{"formula": "hydrogenated amorphous silicon, with 10% H (modelled as H12Si108)", "case": "reaction Si-H + H2S → Si-SH + H2 of one molecule with one Si-H bond, at one 1.5 Å bond picked as typical, with the attacked Si bonded to 1 H and 3 Si, and the leaving H to 1 Si, before the molecule comes", "xc": "r2SCAN+rVV10", "remark": "a learned potential made the glass", "partial charge of the attacked silicon from Bader analysis [e]": 0.65, "atoms-in-molecules (AIM) net charge of the leaving hydrogen [e]": -0.62}